- Nb5MoSn2 intermetallic (P-4m2, no. 115), substitutional vanadium impurity at the Nb site (site 1 of 2), x_V = 10%: r2SCAN DOS near EF (about ±0.4 eV) 0.964 states/eV per atom
- yttrium scandium telluride (YScTe) (P4/nmm, no. 129), neutral Sc-on-Y antisite defect, simulation box of 24 atoms: PBEsol DOS near EF (about ±0.4 eV) 0.852 states/eV per atom
- Sn3Te4 (R-3m): r²SCAN+rVV10 DOS near EF (about ±0.4 eV) 0.504 states/eV per atom
- hafnium tungsten titanium oxide (HfW2TiO8) (Imm2, no. 44), substitutional N impurity at the O site (site 1 of 4), x_N = 12.5%: PBEsol DOS near EF (about ±0.4 eV) 0.530 states/eV per atom
- Ru2RhCoAl4 intermetallic (R-3m, no. 166): LDA DOS near EF (about ±0.4 eV) 0.562 states/eV per atom
- Ta2W2S5Se3 (P3m1, no. 156), neutral missing Se atom (site 3 of 3), simulation box of 36 atoms: LDA DOS near EF (about ±0.4 eV) 0.290 states/eV per atom
- manganese zinc carbide (Mn3ZnC2) (P63/mmc, no. 194), neutral missing Mn atom (3-fold site), simulation box of 48 atoms: PBEsol DOS near EF (about ±0.4 eV) 0.582 states/eV per atom, spin polarization P close to the Fermi level -10.05 %, net μ_spin per cell 38.67 μ_B, maximum local spin moment 1.938 μ_B
- Ti4TaMo3C6 (P1): HISS+SOC DOS near EF (about ±0.4 eV) 0.299 states/eV per atom
- strontium platinum zinc antimonide (SrPt4ZnSb) (P-1, no. 2), neutral missing Pt atom (4-fold site), simulation box of 42 atoms: HISS DOS near EF (about ±0.4 eV) 0.194 states/eV per atom
- Hf2CSb (R-3m, no. 166), substitutional P impurity at the C site, 1 out of 7: optB88-vdW DOS near EF (about ±0.4 eV) 0.518 states/eV per atom
- tungsten titanium molybdenum carbide (WTi3Mo2C6) (C2/m, no. 12): HSE06 DOS near EF (about ±0.4 eV) 0.245 states/eV per atom
- Zr3NiCu2Al3 intermetallic (P31m, no. 157), neutral Cu-on-Zr antisite defect, simulation box of 27 atoms: HISS DOS near EF (about ±0.4 eV) 0.397 states/eV per atom
- vanadium tungsten boride (VW2B2) (P4/mbm, no. 127), substitutional Ga impurity at the B site, 1 out of 12: r2SCAN DOS near EF (about ±0.4 eV) 0.426 states/eV per atom
- Ga4N2AsSb (P-4m2, no. 115), neutral Ga-on-Sb antisite defect, simulation box of 32 atoms: rMS-RPBEl (remark: doubtful) DOS near EF (about ±0.4 eV) 0.186 states/eV per atom
- Hf2WTiO8 (Pm), Cl substituting for O (site 6 of 8), 1 in 16: BEEF-vdW (remark: doubtful) DOS near EF (about ±0.4 eV) 0.256 states/eV per atom, spin polarization P close to the Fermi level 18.93 %, net μ_spin per cell 2.857 μ_B
- barium gold tin antimonide (Ba2Au4Sn3Sb) (C222, no. 21), substitutional K impurity at the Ba site, 1 out of 6: rev-vdW-DF2 DOS near EF (about ±0.4 eV) 0.446 states/eV per atom
- ordered Ta0.6Nb0.4N (P-6m2, no. 187): AM05 DOS near EF (about ±0.4 eV) 0.122 states/eV per atom
- Mg3AuZn2 (P4/mmm), Cd substituting for Zn, 1 in 8: r²SCAN+rVV10 DOS near EF (about ±0.4 eV) 0.272 states/eV per atom
- Ti2MnPt2CuAl2 (P-4m2): r²SCAN+SOC DOS near EF (about ±0.4 eV) 0.368 states/eV per atom
- La2Rh4NiAs3 (C222): BEEF-vdW DOS near EF (about ±0.4 eV) 0.819 states/eV per atom, spin polarization P close to the Fermi level -6.85 %, maximum local spin moment 0.303 μ_B
- β-MoGe2, substitutional Au impurity at the Mo site, 1 out of 16: PBEsol DOS near EF (about ±0.4 eV) 0.245 states/eV per atom
- TaNbW4Mo2 (P-4m2), neutral Ta vacancy, 32-atom cell: HSE06 DOS near EF (about ±0.4 eV) 0.464 states/eV per atom
- V3Al2C (P4132), B substituting for C, 12.5% B: SOGGA11 DOS near EF (about ±0.4 eV) 0.544 states/eV per atom
- niobium silicide (Nb5Si3) (P63/mcm, no. 193), substitutional Co impurity at the Si site, 1 out of 12: TASK DOS near EF (about ±0.4 eV) 0.615 states/eV per atom
- LiW31 (Fm-3m): r²SCAN+SOC DOS near EF (about ±0.4 eV) 0.381 states/eV per atom
- Ba8Sr6Ir intermetallic (R-3, no. 148), substitutional Rb impurity at the Ba site (12-fold site), 1 out of 16: PBEsol DOS near EF (about ±0.4 eV) 1.254 states/eV per atom
- calcium rhodium silicide (CaRhSi) (P4/nmm, no. 129), substitutional As impurity at the Si site, 1 out of 8: HSE06 DOS near EF (about ±0.4 eV) 0.353 states/eV per atom
- Ta2Pd intermetallic (P4/nmm, no. 129), neutral missing Ta atom (next to 1 Pd and 13 Ta), simulation box of 24 atoms: mBEEF DOS near EF (about ±0.4 eV) 0.770 states/eV per atom
- D019 Ti3Sn: WC DOS near EF (about ±0.4 eV) 1.254 states/eV per atom
- lutetium gallium carbide (LuGaC) (P21/m, no. 11): HSE06 DOS near EF (about ±0.4 eV) 0.094 states/eV per atom
- PtAg3 intermetallic (P-6m2, no. 187), substitutional Pd impurity at the Pt site, 1 out of 9: HISS DOS near EF (about ±0.4 eV) 0.265 states/eV per atom
- Ta5AlSi2 (I4/mcm), neutral Ta-on-Al antisite, 32-atom cell: r2SCAN DOS near EF (about ±0.4 eV) 0.344 states/eV per atom